First-principles data

Q: What does DFT (PBEsol) give for the [1-210] step (for a miscut toward (10-10)) on the (10-11) surface of Ru (P63/mmc) (unreconstructed, terrace ending in a close pair of planes, one layer high, from the vicinal (30-32) surface with terraces 13.4 Å wide, lowest-energy edge termination in PBEsol, whose least coordinated atom is Ru with 8 neighbours)?
A: The reduction in step energy per period due to relaxation is -2 meV, the additional missing neighbours per period along the step compared with the terraces (within 3.15 Å) is 0.62, the unit cell length along the step edge is 2.69 Å and the step height is 2.04 Å.

Task: estimate the DFT (PBEsol) result for the densely packed B-step with triangular microfacets on the N termination of the (111) surface of TiN (Fm-3m) (unreconstructed, one layer high, from the vicinal (553) surface with terraces 11.2 Å wide, lowest-energy edge termination in PBEsol at midway chemical potentials, whose least coordinated atom is N with 3 neighbours, with 0.67 fewer N atoms per period than the crystal and its terraces would have).
Answer: reduction in step energy per period due to relaxation -1525 meV, additional missing neighbours per period along the step compared with the terraces (within 2.53 Å) 0.0, unit cell length along the step edge 2.98 Å and step height 2.43 Å